Relaxed structures from a DFT study of interstitial H near the interface of Hf0.5Zr0.5O2/SiO2 on Si(001)

They can include metastable forms and reference structures, such as a clean host or a free molecule. Learned potentials proposed many of the starting structures, and made any amorphous part.

A periodic cell (H5Hf17O130Si122Zr16, charge -1), relaxed in r2SCAN:
290
Lattice="10.8885 0 0 0 10.8885 0 1.0861 -0.355 38.0228" pbc="T T T"
O 2.862 2.734 0.165
O 8.324 8.12 0.218
Si 4.04 3.862 0.285
Si 9.471 9.273 0.257
Si 1.598 1.735 0.419
Si 2.015 7.051 0.372
Si 4.116 9.394 0.422
Si 7.21 6.972 0.498
Si 7.518 1.804 0.569
Si 9.193 3.583 0.606
Si 0.252 8.152 1.538
Si 2.837 0.057 1.617
Si 8.496 0.026 1.714
Si 5.684 2.789 1.655
Si 3.038 5.468 1.722
Si 5.643 8.198 1.747
Si 8.319 5.388 1.801
Si 0.11 2.768 1.858
Si 4.282 1.384 2.978
Si 9.796 6.799 2.998
Si 1.539 9.533 2.999
Si 7.046 9.578 3.047
Si 1.571 4.162 3.072
Si 4.351 6.808 3.132
Si 9.792 1.298 3.198
Si 6.937 4.108 3.163
Si 5.639 0.031 4.386
Si 2.938 2.743 4.379
Si 8.357 2.709 4.445
Si 0.224 5.494 4.443
Si 2.921 8.193 4.39
Si 8.414 8.17 4.371
Si 5.654 5.471 4.538
Si 0.266 10.839 4.496
Si 1.616 1.375 5.792
Si 6.99 1.366 5.788
Si 4.26 4.085 5.807
Si 9.742 4.095 5.779
Si 1.577 6.848 5.788
Si 7.068 6.841 5.809
Si 4.294 9.546 5.767
Si 9.744 9.501 5.8
Si 8.37 -0.001 7.12
Si 0.222 2.73 7.138
Si 5.644 2.732 7.145
Si 2.918 5.474 7.142
Si 5.67 8.194 7.143
Si 2.96 0.021 7.165
Si 8.401 5.452 7.169
Si 0.214 8.161 7.17
Si 4.322 1.381 8.532
Si 9.725 1.362 8.484
Si 1.569 4.117 8.5
Si 7.007 4.084 8.505
Si 4.303 6.812 8.501
Si 9.753 6.808 8.545
Si 1.579 9.531 8.507
Si 7.035 9.549 8.513
Si 11.065 -0.019 9.84
Si 2.962 2.785 9.847
Si 5.701 0.027 9.88
Si 8.354 2.707 9.861
Si 5.656 5.447 9.871
Si 11.104 5.442 9.897
Si 2.959 8.183 9.867
Si 8.376 8.178 9.886
Si 1.569 1.382 11.088
Si 9.689 4.081 11.21
Si 1.592 6.821 11.228
Si 6.998 6.817 11.233
Si 4.36 9.539 11.213
Si 7.033 1.361 11.301
Si 4.324 4.105 11.284
Si 9.713 9.537 11.278
Si 2.974 0.09 12.421
Si 11.066 2.652 12.451
Si 2.972 5.515 12.616
Si 8.342 5.459 12.59
Si 5.689 8.182 12.643
Si 11.117 8.173 12.591
Si 8.336 -0.04 12.71
Si 5.682 2.73 12.675
Si 1.536 4.043 13.723
Si 1.675 9.606 13.761
Si 9.791 1.319 13.949
Si 9.741 6.811 13.943
Si 4.285 1.316 13.957
Si 7.013 4.125 14.05
Si 4.264 6.916 14.057
Si 7.01 9.479 14.171
Si 2.625 2.525 15.091
Si 10.947 5.182 15.092
Si 0.566 0.175 15.19
Si 8.728 2.968 15.202
Si 3.288 8.766 15.231
Si 5.845 5.767 15.346
Si 5.102 10.398 15.259
Si 8.252 7.84 15.473
O 1.569 1.391 15.613
O 9.85 4.081 15.676
O 7.064 6.765 15.779
H 0.852 5.806 16.172
O 3.026 3.348 16.427
O 8.162 2.197 16.52
O 11.228 10.24 16.59
H 5.378 -0.063 16.66
O 5.087 5.437 16.747
O 2.5 8.623 16.687
O 8.944 8.094 16.94
Si 1.312 9.344 17.561
O 6.479 3.602 17.874
Si 7.842 2.737 18.021
Si 2.572 3.378 17.988
O 10.042 5.905 17.99
O 1.055 3.981 18.124
Si 5.297 4.67 18.156
Si 9.801 7.496 18.202
O 11.246 8.228 18.23
O 9.216 3.474 18.5
O 2.655 1.882 18.563
O 3.817 4.199 18.653
Si 10.484 4.498 18.696
O 2.032 10.232 18.7
O 7.402 1.52 18.948
O 5.901 5.594 19.33
Si 2.079 0.738 19.542
O 9 7.74 19.603
O 11.437 1.181 19.862
O 6.606 10.11 19.958
Si 7.487 0.569 20.247
O 10.672 4.749 20.265
O 9.081 0.23 20.379
O 2.942 0.615 20.889
Si 6.348 5.22 20.854
Si 10.35 0.976 21.021
O 7.794 4.551 21.064
Si 9.221 7.994 21.203
Hf 6.001 8.83 21.317
O 5.27 4.16 21.48
O 6.345 6.69 21.545
O 10.434 8.927 21.508
O 7.056 1.287 21.613
O 3.288 5.78 21.716
O 10.005 2.373 21.818
Zr 9.646 4.426 21.891
O 4.148 8.269 21.922
O 7.883 8.592 21.998
O 9.326 6.601 22.069
O 2.832 3.177 22.214
O 1.557 7.668 22.212
O 10.976 0.247 22.329
Si 3.892 4.382 22.265
Si 3.038 7.203 22.427
O 5.552 10.248 22.63
Hf 3.102 1.081 22.823
Zr 0.694 9.245 23.133
O 11.251 4.799 23.181
O 2.59 9.984 23.25
Zr 7.596 6.738 23.384
Hf 6.792 0.875 23.547
O 4.878 1.9 23.607
H 8.614 0.079 23.689
O 1.475 1.817 23.677
O 6.435 5.092 23.834
Hf 10.278 1.47 23.913
O 8.387 2.408 23.878
O 3.828 4.598 23.918
O 8.83 5.041 23.984
O 3.363 7.214 24.094
O 5.884 7.673 24.138
Hf 1.791 3.798 24.192
Zr 4.449 9.257 24.16
O 11.509 7.865 24.728
Zr 10.453 6.082 24.772
O 8.759 7.563 24.84
O 10.802 10.643 24.835
Hf 5.024 5.966 25.026
O 6.139 10.241 24.997
O 3.604 0.343 25.101
Zr 7.511 3.767 25.086
O 10.957 3.035 25.278
O 6.68 1.739 25.533
O 1.392 5.477 25.503
Zr 4.577 2.217 25.665
O 2.698 2.98 25.899
O 5.559 4.058 25.996
Hf 2.159 7.338 26.075
O 3.711 8.781 26.086
O 6.747 6.269 26.348
O 3.77 6.072 26.581
O 8.653 9.786 26.577
O 9.778 6.017 26.65
Zr 6.855 -0.201 26.801
Hf 8.316 7.63 26.833
Hf 10.561 10.456 26.833
O 1.473 0.805 27.026
O 7.987 3.778 27.029
O 1.29 9.132 26.957
Zr 3.053 10.508 26.96
O 9.926 1.479 27.122
Hf 0.915 2.736 27.148
O 4.756 0.919 27.355
O 6.556 8.82 27.627
Zr 6.506 4.957 27.972
O 1.85 6.848 28.104
O 9.97 7.943 28.098
O 7.287 1.169 28.265
O 10.408 3.942 28.261
O 2.249 3.746 28.369
Hf 8.888 2.535 28.464
Zr 3.35 5.466 28.548
O 4.898 3.71 28.555
O 8.034 6.201 28.631
Hf 9.967 5.884 28.799
O 5.196 6.444 28.924
O 2.792 9.676 28.966
O 10.615 10.339 28.958
Zr 0.835 8.529 29.058
Zr 5.601 1.907 29.248
Hf 5.782 8.359 29.449
O 0.869 1.893 29.487
O 7.29 3.484 29.501
O 5.401 10.478 29.706
O 3.715 1.497 29.943
O 11.051 6.95 30.215
Hf 2.341 2.96 30.264
O 9.225 1.874 30.375
O 2.864 5.107 30.448
O 7.379 8.219 30.467
Hf 3.604 10.362 30.594
Zr 10.873 0.493 30.677
O 9.549 4.663 30.822
O 4.44 8.487 30.999
O 0.926 9.368 30.996
O 5.843 2.491 31.337
Zr 7.917 3.243 31.488
O 1.982 0.86 31.699
O 1.055 3.68 31.754
Si 10.579 4.503 32.042
Si 7.705 8.428 32.03
O 3.507 3.375 32.142
O 7.082 4.962 32.17
Hf 11.159 7.865 32.212
O 2.397 7.22 32.344
O 9.168 7.879 32.311
O 9.877 0.118 32.416
O 7.451 9.977 32.404
Zr 2.513 5.18 32.545
Si 4.832 2.602 32.605
O 11.219 5.819 32.718
O 7.791 1.725 32.774
O 3.228 9.844 32.806
O 6.508 7.616 32.87
Si 8.396 0.259 33.033
O 4.272 1.132 33.029
Hf 4.065 7.963 33.028
Si 2.763 0.48 33.087
O 4.738 5.959 33.054
O 9.771 3.598 33.168
Si 6.384 5.963 33.189
O 5.434 3.337 33.94
O 11.212 8.714 34.022
O 1.934 0.785 34.411
O 2.43 5.216 34.523
O 7.194 5.847 34.609
O 8.242 0.062 34.66
Si 9.989 3.445 34.816
O 3.42 7.638 34.911
O 11.512 2.89 35.176
O 8.803 2.513 35.368
O 3.485 2.558 35.442
O 9.643 4.915 35.389
O 9.269 7.472 35.35
Si 10.767 8.145 35.447
Si 1.959 1.962 35.529
Si 5.111 2.818 35.46
Si 2.451 6.478 35.529
O 6.198 1.596 35.631
Si 8.494 6.066 35.563
Si 7.808 1.255 35.653
O 11.834 6.999 35.856
O 5.438 3.827 36.71
O 10.807 9.24 36.689
O 1.87 1.274 37.002
O 2.889 5.901 36.995
O 7.874 6.002 37.07
O 8.149 0.793 37.16
H 5.853 9.611 37.237
H 10.777 3.66 37.308
O 4.118 7.904 37.976

A periodic cell (H5Hf17O130Si122Zr16, charge -1), relaxed in r2SCAN:
290
Lattice="10.8885 0 0 0 10.8885 0 1.0861 -0.355 38.0228" pbc="T T T"
O 2.862 2.73 0.172
O 8.322 8.115 0.223
Si 4.04 3.858 0.296
Si 9.47 9.267 0.266
Si 1.599 1.731 0.427
Si 2.012 7.043 0.378
Si 4.112 9.386 0.424
Si 7.209 6.967 0.505
Si 7.518 1.796 0.57
Si 9.191 3.577 0.61
Si 0.25 8.144 1.544
Si 2.834 0.05 1.62
Si 8.493 0.02 1.718
Si 5.683 2.781 1.659
Si 3.035 5.463 1.73
Si 5.64 8.192 1.75
Si 8.317 5.38 1.806
Si 0.107 2.762 1.863
Si 4.28 1.376 2.98
Si 9.793 6.792 3.002
Si 1.536 9.527 3.003
Si 7.042 9.572 3.05
Si 1.567 4.156 3.077
Si 4.348 6.803 3.136
Si 9.789 1.292 3.202
Si 6.934 4.1 3.167
Si 5.635 0.024 4.388
Si 2.934 2.735 4.381
Si 8.354 2.702 4.449
Si 0.22 5.487 4.447
Si 2.917 8.187 4.394
Si 8.409 8.163 4.372
Si 5.65 5.464 4.54
Si 0.262 10.832 4.498
Si 1.611 1.369 5.793
Si 6.984 1.358 5.79
Si 4.255 4.078 5.808
Si 9.738 4.088 5.782
Si 1.572 6.842 5.79
Si 7.063 6.834 5.81
Si 4.29 9.54 5.77
Si 9.739 9.494 5.801
Si 8.364 -0.01 7.121
Si 0.218 2.723 7.138
Si 5.639 2.726 7.145
Si 2.912 5.466 7.142
Si 5.665 8.187 7.144
Si 2.954 0.014 7.166
Si 8.396 5.446 7.169
Si 0.207 8.154 7.17
Si 4.315 1.376 8.532
Si 9.719 1.355 8.482
Si 1.563 4.11 8.502
Si 7.001 4.078 8.505
Si 4.297 6.803 8.498
Si 9.745 6.802 8.546
Si 1.571 9.524 8.505
Si 7.029 9.541 8.514
Si 11.058 -0.027 9.837
Si 2.955 2.779 9.848
Si 5.694 0.021 9.877
Si 8.349 2.7 9.858
Si 5.649 5.439 9.87
Si 11.095 5.435 9.896
Si 2.951 8.174 9.861
Si 8.367 8.169 9.889
Si 1.56 1.374 11.085
Si 9.681 4.074 11.209
Si 1.585 6.815 11.224
Si 6.988 6.806 11.235
Si 4.351 9.53 11.202
Si 7.027 1.356 11.296
Si 4.319 4.1 11.284
Si 9.707 9.53 11.276
Si 2.964 0.076 12.412
Si 11.059 2.647 12.449
Si 8.33 5.444 12.592
Si 2.963 5.51 12.613
Si 5.676 8.177 12.635
Si 11.11 8.165 12.587
Si 8.329 -0.044 12.703
Si 5.679 2.724 12.674
Si 1.531 4.034 13.721
Si 1.664 9.601 13.759
Si 4.278 1.302 13.94
Si 9.78 1.315 13.944
Si 9.73 6.801 13.933
Si 7.002 4.112 14.063
Si 4.247 6.92 14.053
Si 6.998 9.476 14.156
Si 2.627 2.511 15.079
Si 10.94 5.177 15.084
Si 0.553 0.175 15.182
Si 8.725 2.953 15.216
Si 3.275 8.772 15.238
Si 5.829 5.771 15.335
Si 5.095 10.394 15.251
Si 8.238 7.84 15.451
O 1.563 1.387 15.607
O 9.85 4.071 15.676
O 7.054 6.763 15.76
H 0.859 5.812 16.146
O 3.068 3.313 16.416
O 8.191 2.175 16.547
H 5.377 -0.058 16.648
O 11.202 10.245 16.579
O 5.06 5.47 16.737
O 2.492 8.654 16.698
O 8.924 8.113 16.913
Si 1.282 9.355 17.561
O 6.499 3.644 17.795
O 10.024 5.908 17.916
Si 7.843 2.765 18.024
Si 2.585 3.372 17.968
O 1.063 3.98 18.047
Si 5.303 4.684 18.13
Si 9.774 7.495 18.173
O 11.223 8.219 18.201
O 9.223 3.491 18.51
O 2.645 1.891 18.579
O 3.83 4.195 18.637
Si 10.503 4.518 18.629
O 1.967 10.256 18.71
O 7.335 1.616 19.008
O 5.927 5.59 19.307
Si 2.039 0.757 19.555
O 8.952 7.707 19.564
O 11.419 1.252 19.896
O 6.552 10.173 19.975
O 10.758 4.818 20.18
Si 7.447 0.621 20.275
O 9.048 0.33 20.385
Si 6.387 5.257 20.833
O 2.906 0.607 20.899
Si 10.317 1.061 21.044
O 7.852 4.639 21.079
Si 9.251 8.082 21.144
O 10.534 8.984 21.194
Hf 5.965 8.865 21.322
O 5.327 4.19 21.48
O 6.333 6.73 21.513
O 7.041 1.274 21.682
O 3.307 5.794 21.703
O 10.016 2.477 21.846
Zr 9.763 4.546 21.827
O 4.108 8.286 21.901
O 7.871 8.651 21.899
O 9.379 6.69 22.048
O 2.897 3.185 22.204
Si 3.933 4.403 22.242
O 1.512 7.625 22.217
O 10.896 0.292 22.352
Si 3.008 7.211 22.415
O 5.4 10.323 22.616
Hf 3.154 1.04 22.823
Zr 11.423 9.206 23.023
O 11.345 4.834 23.167
Zr 7.639 6.739 23.325
O 2.596 10.015 23.341
H 9.645 8.976 23.479
Hf 6.59 0.89 23.587
O 4.904 1.968 23.648
O 1.583 1.856 23.709
O 3.882 4.639 23.899
O 8.907 4.905 23.919
O 6.52 5.109 23.863
Hf 10.438 1.594 23.958
O 8.412 2.023 24.015
O 3.36 7.232 24.089
O 5.898 7.679 24.053
Hf 1.885 3.855 24.198
Zr 4.395 9.249 24.162
Zr 10.465 6.05 24.805
O 11.512 7.82 24.751
O 10.733 -0.103 24.868
O 8.676 7.386 24.92
O 6.244 10.195 24.939
Zr 7.549 3.669 25.047
Hf 5.073 5.999 25.019
O 3.716 0.372 25.163
O 11.006 3.111 25.294
O 1.423 5.47 25.529
O 6.614 1.716 25.599
Zr 4.571 2.245 25.817
O 2.716 3.028 25.938
O 5.625 4.073 25.95
Hf 2.159 7.344 26.05
O 3.724 8.779 26.098
O 6.673 6.333 26.424
O 3.79 6.053 26.566
O 8.661 9.755 26.593
O 9.832 6.012 26.707
Zr 6.86 -0.23 26.802
Hf 10.56 10.478 26.834
Hf 8.312 7.593 26.886
O 1.501 0.827 27.018
O 8.016 3.776 26.97
O 1.282 9.148 26.958
Zr 3.049 10.492 26.985
O 9.96 1.506 27.148
Hf 0.929 2.756 27.181
O 4.757 0.881 27.432
O 6.535 8.83 27.658
Zr 6.493 4.937 27.934
O 1.882 6.876 28.109
O 9.961 7.932 28.165
O 7.312 1.144 28.259
O 10.41 3.939 28.293
O 4.913 3.624 28.447
O 2.251 3.761 28.396
Hf 8.888 2.537 28.469
Zr 3.343 5.487 28.535
O 8.034 6.166 28.631
Hf 9.973 5.876 28.844
O 5.199 6.406 28.945
O 2.805 9.683 28.978
O 10.623 10.353 28.961
Zr 0.833 8.531 29.067
Zr 5.623 1.872 29.268
O 0.896 1.893 29.495
O 7.286 3.474 29.49
Hf 5.77 8.333 29.47
O 5.421 10.475 29.764
O 3.732 1.5 29.973
O 11.095 6.937 30.237
Hf 2.361 2.963 30.286
O 9.238 1.89 30.375
O 2.92 5.093 30.457
O 7.373 8.188 30.475
Hf 3.614 10.364 30.615
Zr 10.885 0.501 30.681
O 9.546 4.68 30.838
O 4.43 8.474 31.009
O 0.925 9.373 31.002
O 5.839 2.52 31.346
Zr 7.916 3.252 31.489
O 1.99 0.862 31.715
O 1.055 3.699 31.746
Si 7.712 8.424 32.033
Si 10.58 4.513 32.055
O 3.495 3.365 32.18
O 7.09 4.97 32.176
Hf 11.169 7.869 32.224
O 9.177 7.879 32.308
O 9.883 0.129 32.419
O 2.401 7.226 32.361
O 7.463 9.977 32.39
Zr 2.516 5.187 32.547
Si 4.835 2.607 32.621
O 11.22 5.823 32.74
O 7.79 1.727 32.762
O 3.239 9.846 32.819
O 6.517 7.622 32.887
Si 8.399 0.263 33.028
O 4.288 1.129 33.04
Hf 4.071 7.963 33.046
Si 2.775 0.483 33.101
O 4.745 5.962 33.062
O 9.777 3.597 33.173
Si 6.39 5.966 33.199
O 5.442 3.341 33.954
O 11.213 8.719 34.032
O 1.943 0.784 34.423
O 2.44 5.213 34.525
O 7.197 5.844 34.617
O 8.234 0.063 34.653
Si 9.992 3.442 34.821
O 3.424 7.635 34.925
O 11.515 2.889 35.181
O 8.804 2.508 35.366
O 9.646 4.911 35.396
O 9.272 7.468 35.355
Si 1.964 1.964 35.538
O 3.489 2.561 35.451
Si 5.115 2.82 35.473
Si 2.454 6.471 35.536
Si 10.77 8.143 35.455
O 6.2 1.596 35.641
Si 8.498 6.062 35.571
Si 7.809 1.252 35.655
O 11.836 6.994 35.857
O 5.441 3.828 36.722
O 10.81 9.234 36.699
O 1.87 1.275 37.01
O 2.886 5.892 37.002
O 7.875 5.998 37.076
O 8.156 0.785 37.159
H 5.848 9.602 37.238
H 10.774 3.653 37.312
O 4.114 7.896 37.98

A periodic cell (H5Hf17O130Si122Zr16, charge +1), relaxed in r2SCAN:
290
Lattice="10.8885 0 0 0 10.8885 0 1.0861 -0.355 38.0228" pbc="T T T"
O 2.856 2.735 0.113
O 8.325 8.116 0.179
Si 4.033 3.861 0.288
Si 9.463 9.278 0.272
Si 1.598 1.735 0.411
Si 2.012 7.061 0.393
Si 4.111 9.395 0.418
Si 7.212 6.976 0.503
Si 7.515 1.808 0.581
Si 9.186 3.585 0.603
Si 0.246 8.158 1.549
Si 2.833 0.059 1.613
Si 8.487 0.027 1.722
Si 5.675 2.79 1.656
Si 3.035 5.469 1.727
Si 5.64 8.201 1.742
Si 0.109 2.771 1.846
Si 8.319 5.392 1.801
Si 4.274 1.386 2.979
Si 9.791 6.803 3.004
Si 1.537 9.542 3.003
Si 1.564 4.163 3.073
Si 4.351 6.811 3.132
Si 7.037 9.579 3.051
Si 9.792 1.304 3.195
Si 6.932 4.112 3.161
Si 5.633 0.035 4.388
Si 2.933 2.747 4.381
Si 8.355 2.714 4.443
Si 0.221 5.497 4.445
Si 2.919 8.197 4.389
Si 8.409 8.175 4.375
Si 0.263 -0.041 4.498
Si 5.653 5.476 4.54
Si 1.612 1.382 5.796
Si 6.986 1.372 5.786
Si 4.256 4.09 5.806
Si 9.738 4.1 5.781
Si 7.063 6.846 5.812
Si 1.575 6.854 5.787
Si 9.74 9.508 5.8
Si 4.29 9.551 5.769
Si 8.366 0.006 7.12
Si 0.218 2.738 7.139
Si 5.641 2.739 7.144
Si 2.916 5.481 7.141
Si 5.666 8.201 7.145
Si 2.956 0.027 7.167
Si 8.398 5.459 7.171
Si 0.21 8.169 7.169
Si 4.319 1.389 8.532
Si 9.72 1.371 8.484
Si 1.566 4.125 8.501
Si 7.003 4.092 8.506
Si 4.298 6.819 8.501
Si 9.749 6.818 8.546
Si 1.574 9.538 8.508
Si 7.032 9.557 8.513
Si 11.06 -0.011 9.84
Si 2.959 2.794 9.847
Si 5.698 0.035 9.879
Si 8.351 2.717 9.861
Si 5.652 5.456 9.872
Si 11.102 5.454 9.895
Si 2.954 8.189 9.866
Si 8.372 8.188 9.889
Si 1.565 1.39 11.086
Si 9.687 4.095 11.207
Si 1.588 6.832 11.231
Si 6.992 6.827 11.235
Si 4.356 9.546 11.208
Si 7.031 1.37 11.299
Si 4.321 4.115 11.285
Si 9.709 9.548 11.281
Si 2.97 0.095 12.415
Si 11.063 2.667 12.447
Si 2.968 5.524 12.619
Si 8.343 5.473 12.589
Si 5.682 8.193 12.644
Si 11.113 8.185 12.595
Si 8.333 -0.026 12.712
Si 5.682 2.739 12.672
Si 1.531 4.051 13.727
Si 1.671 9.619 13.765
Si 4.284 1.32 13.945
Si 9.788 1.339 13.948
Si 7.018 4.133 14.046
Si 9.735 6.827 13.95
Si 4.256 6.929 14.062
Si 7.001 9.495 14.169
Si 2.629 2.525 15.076
Si 10.941 5.195 15.089
Si 0.563 0.2 15.182
Si 8.734 2.986 15.209
Si 3.282 8.781 15.237
Si 5.854 5.779 15.325
Si 5.094 10.41 15.26
Si 8.237 7.861 15.472
O 1.574 1.403 15.642
O 9.851 4.098 15.718
O 7.061 6.777 15.797
H 0.845 5.824 16.171
O 3.071 3.343 16.417
O 8.176 2.216 16.547
O 11.2 10.263 16.588
H 5.368 -0.045 16.662
O 5.112 5.422 16.739
O 2.49 8.654 16.709
O 8.904 8.126 16.968
Si 1.284 9.368 17.546
Si 7.861 2.747 18.036
Si 2.593 3.4 17.956
O 6.478 3.581 17.951
O 10.021 5.937 18
O 1.067 3.993 18.079
Si 5.302 4.673 18.142
Si 9.781 7.53 18.198
O 11.221 8.264 18.255
O 9.225 3.497 18.548
O 2.67 1.918 18.582
Si 10.505 4.52 18.632
O 3.818 4.227 18.66
O 1.966 10.266 18.717
O 7.464 1.536 19.011
O 5.914 5.61 19.325
Si 2.061 0.775 19.52
O 9.002 7.757 19.645
O 11.448 1.287 19.91
O 6.652 10.117 20.019
O 10.75 4.781 20.213
Si 7.529 0.584 20.292
O 9.117 0.268 20.502
Si 6.363 5.224 20.828
O 2.929 0.606 20.879
Si 10.395 1.044 21.08
O 7.823 4.602 21.118
Si 9.204 8.023 21.231
Hf 6.001 8.823 21.324
O 5.289 4.169 21.478
O 6.346 6.694 21.546
O 10.38 8.991 21.587
O 7.069 1.252 21.687
O 3.274 5.776 21.725
Zr 9.738 4.5 21.809
O 10.036 2.428 21.931
O 4.151 8.265 21.97
O 9.355 6.631 22.115
O 7.86 8.602 22.06
O 2.837 3.165 22.198
Si 3.895 4.371 22.234
O 1.554 7.695 22.193
O 11.069 0.311 22.37
Si 3.024 7.198 22.427
O 5.431 10.281 22.629
Hf 3.128 1.058 22.774
Zr 0.693 9.241 23.143
O 11.306 4.826 23.176
O 2.587 9.991 23.33
Zr 7.586 6.642 23.356
Hf 6.581 0.88 23.569
O 4.873 1.952 23.598
O 1.605 1.825 23.796
O 3.846 4.584 23.903
O 6.46 5.016 23.865
Hf 10.433 1.574 23.97
O 8.86 4.898 23.982
O 8.409 1.984 24.052
O 3.338 7.21 24.106
O 5.88 7.618 24.12
Hf 1.838 3.842 24.205
Zr 4.449 9.208 24.166
O 11.481 7.853 24.728
Zr 10.436 6.044 24.778
O 8.721 7.495 24.841
O 10.56 10.64 24.786
O 6.32 10.158 24.943
Hf 5.033 5.932 25.032
O 3.754 0.312 25.141
Zr 7.528 3.634 25.075
O 10.986 3.1 25.293
H 8.672 9.719 25.412
O 1.394 5.488 25.515
O 6.553 1.699 25.58
Zr 4.518 2.252 25.732
O 2.69 3.039 25.963
O 5.585 4.037 25.992
Hf 2.161 7.32 26.065
O 3.748 8.768 26.119
O 6.707 6.26 26.37
O 8.627 9.77 26.381
O 3.766 6.044 26.569
O 9.784 5.991 26.666
Zr 6.579 -0.184 26.878
O 1.462 0.805 26.874
Hf 8.287 7.52 26.852
O 1.283 9.144 26.923
Hf 10.608 10.513 26.865
O 7.997 3.747 26.983
Zr 3.016 10.461 26.974
O 9.955 1.507 27.114
Hf 0.926 2.763 27.21
O 4.742 0.877 27.394
O 6.64 8.812 27.652
Zr 6.487 4.907 27.96
O 1.886 6.897 28.106
O 9.923 7.947 28.109
O 7.322 1.125 28.224
O 10.4 3.94 28.269
O 2.246 3.781 28.394
Hf 8.895 2.518 28.477
O 4.903 3.644 28.512
Zr 3.344 5.495 28.578
O 8.014 6.166 28.614
Hf 9.95 5.862 28.851
O 5.218 6.406 28.911
O 10.574 10.352 28.915
O 2.737 9.739 28.973
Zr 11.68 8.517 29.069
Zr 5.635 1.906 29.3
O 0.923 1.863 29.402
O 7.298 3.46 29.482
Hf 5.819 8.311 29.474
O 5.431 10.447 29.633
O 3.757 1.499 29.955
O 11.071 6.925 30.195
Hf 2.358 2.953 30.282
O 9.265 1.885 30.359
O 2.916 5.089 30.459
O 7.406 8.17 30.485
Hf 3.644 10.36 30.588
Zr 10.887 0.498 30.684
O 9.547 4.687 30.797
O 4.453 8.483 30.964
O 11.734 9.364 30.976
O 5.841 2.521 31.334
Zr 7.923 3.262 31.523
O 1.976 0.863 31.658
O 1.039 3.674 31.708
Si 10.577 4.507 32.026
Si 7.722 8.401 32.054
O 3.489 3.352 32.155
O 7.07 4.971 32.152
O 2.404 7.217 32.33
O 9.18 7.835 32.318
Hf 11.168 7.865 32.262
O 9.889 0.139 32.398
O 7.485 9.96 32.382
Si 4.828 2.594 32.615
Zr 2.52 5.175 32.577
O 7.785 1.705 32.72
O 11.232 5.81 32.704
O 3.204 9.834 32.742
O 6.501 7.614 32.876
Si 8.405 0.253 33.033
O 4.281 1.095 32.956
O 4.731 5.956 33.046
Si 2.757 0.474 33.062
O 9.746 3.603 33.127
Hf 4.061 7.958 33.054
Si 6.379 5.956 33.203
O 5.44 3.324 33.932
O 11.2 8.736 34.025
O 1.932 0.78 34.376
O 2.436 5.228 34.525
O 8.24 0.066 34.645
O 7.196 5.834 34.601
Si 9.982 3.442 34.803
O 3.408 7.64 34.896
O 11.509 2.882 35.117
O 8.781 2.514 35.311
O 9.647 4.921 35.344
O 9.26 7.476 35.32
O 3.482 2.55 35.384
Si 1.956 1.955 35.515
Si 5.109 2.811 35.471
Si 10.748 8.16 35.465
O 6.192 1.582 35.606
Si 8.497 6.066 35.569
Si 2.441 6.484 35.554
Si 7.803 1.254 35.659
O 11.819 7.001 35.818
O 5.436 3.828 36.697
O 10.806 9.249 36.69
O 1.868 1.272 36.976
O 2.876 5.912 37.002
O 7.882 5.994 37.064
O 8.164 0.805 37.151
H 5.843 9.609 37.226
H 10.742 3.641 37.285
O 4.113 7.904 37.958
